Calculated properties

Li-Rh compound LiRh3 in Imm2, No. 44, structure optimized with r2SCAN, axes chosen so that b > c > a by DFT-PBEsol → Fermi velocity averaged over the Fermi surface 5.32 ×10⁵ m/s
Sr-Ir-Sn compound Sr3Ir4Sn4 in I-43m, No. 217, r²SCAN geometry by r2SCAN with spin–orbit coupling → Fermi velocity averaged over the Fermi surface 2.46 ×10⁵ m/s
Li-Ir compound LiIr in P-6m2, No. 187, r²SCAN geometry by DFT-r2SCAN → Fermi velocity averaged over the Fermi surface 8.43 ×10⁵ m/s
zirconium cobalt phosphide ZrCoP in Pnma, No. 62, relaxed using the r2SCAN functional, b the shortest axis and c the longest by DFT-PBEsol → Fermi velocity averaged over the Fermi surface 2.40 ×10⁵ m/s
niobium phosphide Nb7P4 in C2/m, No. 12, r²SCAN geometry, b < c < a setting by DFT-HSE06 → Fermi velocity averaged over the Fermi surface 3.59 ×10⁵ m/s
PdTeI in P42/mmc, No. 131, r²SCAN geometry by DFT-PBEsol (remark: without dispersion, so weakly bound layers or chains may lie too far apart) → Fermi velocity averaged over the Fermi surface 7.99 ×10⁵ m/s
yttrium tungsten carbide YWC2 in Pnma, No. 62, relaxed using the r2SCAN functional, b the shortest axis and c the longest by DFT-HSE06 → Fermi velocity averaged over the Fermi surface 5.40 ×10⁵ m/s
calcium cobalt silicide CaCo2Si2 in I4/mmm, No. 139, r²SCAN geometry by DFT-PBEsol → Fermi velocity averaged over the Fermi surface 5.06 ×10⁵ m/s
Co2Si-type Ni2Ge, relaxed using the r2SCAN functional, b the shortest axis and c the longest by DFT-HSE06 → Fermi velocity averaged over the Fermi surface 6.28 ×10⁵ m/s
ScNiB4 in Pbam, r2SCAN structure, axes c < a < b by LAK → Fermi velocity averaged over the Fermi surface 3.88 ×10⁵ m/s
Sr-Co-Al compound SrCo2Al9 in P6/mmm, No. 191, r²SCAN geometry by DFT-PBEsol → Fermi velocity averaged over the Fermi surface 7.29 ×10⁵ m/s
TlMo6Se8 in R-3, r2SCAN structure by DFT-HSE06 → Fermi velocity averaged over the Fermi surface 2.13 ×10⁵ m/s
Pt2NiGe in Fmmm, r2SCAN structure, axes a < b < c by DFT-PBEsol → Fermi velocity averaged over the Fermi surface 2.73 ×10⁵ m/s
Au-Bi compound Au2Bi in Fd-3m, No. 227, r²SCAN geometry by LAK → Fermi velocity averaged over the Fermi surface 9.25 ×10⁵ m/s
Li-Au compound LiAu3 in Pm-3m, No. 221, r²SCAN geometry by DFT-r2SCAN → Fermi velocity averaged over the Fermi surface 10.7 ×10⁵ m/s
Li-Ag-Sn compound Li2AgSn in F-43m, No. 216, r²SCAN geometry by r2SCAN with spin–orbit coupling → Fermi velocity averaged over the Fermi surface 10.5 ×10⁵ m/s
Ca-Ir compound Ca5Ir in Pnma, No. 62, relaxed using the r2SCAN functional, c the shortest axis and b the longest by LAK → Fermi velocity averaged over the Fermi surface 3.82 ×10⁵ m/s
Heusler Cu2ZrAl in Fm-3m, r2SCAN structure by DFT-r2SCAN → Fermi velocity averaged over the Fermi surface 7.53 ×10⁵ m/s
Li-Mg-Pd-Sn compound LiMgPdSn in F-43m, No. 216, r²SCAN geometry by DFT-PBEsol → Fermi velocity averaged over the Fermi surface 10.0 ×10⁵ m/s
Na-Tl compound NaTl in Fd-3m, No. 227, r²SCAN geometry by DFT-r2SCAN (remark: the lattice has imaginary phonons at 295 K in one or more functionals) → Fermi velocity averaged over the Fermi surface 7.90 ×10⁵ m/s
zirconium tin sulfide Zr5Sn3S in P63/mcm, No. 193, r²SCAN geometry by r2SCAN with spin–orbit coupling → Fermi velocity averaged over the Fermi surface 3.88 ×10⁵ m/s
TlSr2CaCu2O7 in P4/mmm, r2SCAN structure by DFT-HSE06 → Fermi velocity averaged over the Fermi surface 6.54 ×10⁵ m/s
BaRhGe3 in I4mm, r2SCAN structure by r2SCAN with spin–orbit coupling → Fermi velocity averaged over the Fermi surface 6.35 ×10⁵ m/s
La-Ir compound La2Ir7 in R-3m, No. 166, r²SCAN geometry by DFT-HSE06 → Fermi velocity averaged over the Fermi surface 3.90 ×10⁵ m/s
scandium nickel germanide ScNiGe in Pnma, No. 62, relaxed using the r2SCAN functional, b the shortest axis and c the longest by LAK → Fermi velocity averaged over the Fermi surface 4.40 ×10⁵ m/s
Zr3O in P6322, r2SCAN structure by DFT-HSE06 → Fermi velocity averaged over the Fermi surface 3.23 ×10⁵ m/s
Pt-Al compound Pt2Al3 in P-3m1, No. 164, r²SCAN geometry by DFT-r2SCAN → Fermi velocity averaged over the Fermi surface 10.8 ×10⁵ m/s
Li-Pt-In compound Li2PtIn in F-43m, No. 216, r²SCAN geometry by DFT-r2SCAN → Fermi velocity averaged over the Fermi surface 10.0 ×10⁵ m/s
Pt-Ga compound Pt3Ga in I4/mcm, No. 140, r²SCAN geometry by DFT-r2SCAN (remark: the lattice has imaginary phonons at 295 K in one or more functionals) → Fermi velocity averaged over the Fermi surface 4.41 ×10⁵ m/s
lithium rhodium hydride Li4RhH4 in I4/m, No. 87, r²SCAN geometry by DFT-r2SCAN → Fermi velocity averaged over the Fermi surface 6.73 ×10⁵ m/s
ZrGa2 in Cmmm, r2SCAN structure, axes a < c < b by DFT-r2SCAN → Fermi velocity averaged over the Fermi surface 6.60 ×10⁵ m/s
Ca-Pd compound Ca5Pd2 in C2/c, No. 15, r²SCAN geometry, b < c < a setting by LAK → Fermi velocity averaged over the Fermi surface 4.32 ×10⁵ m/s